At the PBEsol level, Pb3Sn3S4Se2 (P3m1) (+2% uniaxial strain along [0001], other dimensions held) shows a strain-induced change in total energy of 2.527 meV/atom and a stress along the uniaxial loading direction (positive for tension) of 1.559 GPa.